## disilicon dinitride oxide (Si2ON2) in Cmc2_1, No. 36
r2SCAN results
electron effective mass: 0.47 m_e